{"compound": "Ti2NbTa2C5", "space_group": "Cm", "system": "neutral Ti vacancy (V_Ti) (site 2 of 2), 30-atom cell, from the pure elements", "method": "PET-OMAD-S (machine-learned potential)", "formation energy E_f [eV]": 6.37}